First-principles data

Crystal  Case  Functional  Remark  Result
HfCp2Me2 adsorbed on bare Co(0001)  molecular adsorption, coverage 1.19 nm⁻²  rev-vdW-DF2  -  shortest bond from adsorbate C to surface Co 2.20 angstrom
adsorbed HCO on Co/Si-terminated CoSi(100)  -  rev-vdW-DF2  some starts fell apart, so it may be short-lived  shortest C–Co bond length between adsorbate and surface 1.81 angstrom; shortest C–Si bond length between adsorbate and surface 2.37 angstrom; shortest O–Si bond length between adsorbate and surface 1.81 angstrom; d(C–H) in the adsorbate 1.11 angstrom; d(C–O) in the adsorbate 1.31 angstrom
cyclo[CCCHCHCH] adsorbed on Al/Co-terminated CoAl(110)  -  rev-vdW-DF2  -  shortest C–Co bond length between adsorbate and surface 1.95 angstrom; shortest C–Al bond length between adsorbate and surface 2.15 angstrom; longest C–C bond in the adsorbed species 1.53 angstrom; d(C–H) in the adsorbate 1.09 angstrom